Calculated properties

The etch step (*Si)(*SiH)2SiH + HF(g) → (*Si)(*SiH)2SiF + H2(g) (HF replacing H) on (110)-oriented silicon in which every top surface atom carries one H atom (lateral cell size: 1.25 nm²) was studied in HSE06-D3(BJ)//r2SCAN+rVV10 (remark: r2SCAN+rVV10 missed its lab check on barriers), where its activation barrier (from the adsorbed state) equals 1.50 eV, its transition-state energy (relative to the separated reactants) equals 1.38 eV and its reverse barrier (from the adsorbed products) equals 2.25 eV.
Within HSE06-D3(BJ)//r2SCAN+rVV10 with a ωB97M-V cluster correction, the etch step (*O)3Si(SH) + HF(g) + H2O(g) → (*O)3SiF + H2O(g) + H2S(g) (HF replacing SH, with H2O as the proton's relay) on α-cristobalite SiO2(101) with 4.9 single silanols per nm² (1.63 nm² cell) (remark: r2SCAN+rVV10 missed its lab check on barriers) is found to have an activation barrier (from the adsorbed state) of 1.33 eV, a transition-state energy (relative to the separated reactants) of 0.15 eV and a reverse barrier (from the adsorbed products) of 1.80 eV.